- CsHAs₂MoO₉ (space group P2₁/c): WC (remark: doubtful: it includes the strain energy of another functional's geometry) formation energy -1.5 eV per atom